* ScYN2 [P4/mmm, tetragonal]: LAK directionally averaged hole effective mass (harmonic mean) 0.381 m₀
* InGaS2 [R3m]: PBEsol+D3(BJ) directionally averaged hole effective mass (harmonic mean) 0.268 m₀
* TiBr4 [C2/c, monoclinic], (001) in-plane biaxial strain of +2.4%: PBE+D3(BJ) (remark: doubtful) directionally averaged hole effective mass (harmonic mean) 0.987 m₀
* ScCu2GaO4 [P-3m1], -3% biaxial strain in the (0001) plane: PBEsol+U (remark: doubtful) directionally averaged hole effective mass (harmonic mean) 1.458 m₀